Q: What does r²SCAN+rVV10 with HSE06 band edges give for Li (110) deposited on Si3N4 (10−10) (β-silicon nitride structure)?
A: The n-type Schottky barrier height is 3.43 eV.

Q: What does r²SCAN with HSE06 band edges give for Ca5Sb3 on top of Si (110) (remark: this method failed its lab check)?
A: The n-type Schottky barrier height is 0.36 eV and the p-type Schottky barrier height is 0.76 eV.

Q: What does r²SCAN+rVV10 with HSE06 band edges give for cubic NbN (100)/tetragonal Zn3P2 (001) (remark: this method failed a lab check: a barrier's change between two metals on one substrate)?
A: The n-type Schottky barrier height is 0.79 eV and the p-type Schottky barrier height is 0.38 eV.

Task: estimate the r²SCAN+rVV10 with HSE06 band edges result for Fm-3m NiSi2(110) on Ia-3 Gd2O3(110) (remark: this method failed a lab check: a barrier's change between two metals on one substrate; 4f levels left out).
Answer: n-type Schottky barrier height 1.61 eV and p-type Schottky barrier height 3.78 eV

Task: estimate the r²SCAN with HSE06 band edges result for Hf2Pd on InAlAs2(001) (remark: this method failed its lab check).
Answer: n-type Schottky barrier height 0.51 eV and p-type Schottky barrier height 0.85 eV

Task: estimate the r²SCAN with HSE06 band edges result for MoSi2 on top of Si (100), with Ir segregated at the interface (remark: this method failed its lab check).
Answer: n-type Schottky barrier height 0.63 eV and p-type Schottky barrier height 0.49 eV

Task: estimate the r²SCAN with HSE06 band edges result for La5Si3 on top of Ge (111).
Answer: n-type Schottky barrier height 0.47 eV and p-type Schottky barrier height 0.18 eV

Task: estimate the r²SCAN+rVV10 with HSE06 band edges result for cubic VIr3 (110)/cubic AlP (110) (remark: this method failed a lab check: a barrier's change between two metals on one substrate).
Answer: n-type Schottky barrier height 0.82 eV and p-type Schottky barrier height 1.45 eV